Calculations on gaseous Ga(vinyl) (name: vinylgallium) with B2GP-PLYP-D3(BJ)//ωB97X-D3(BJ) (remark: not checked against measurements) yield a vertical ionization potential of 8.04 eV and an adiabatic ionization energy of 7.85 eV.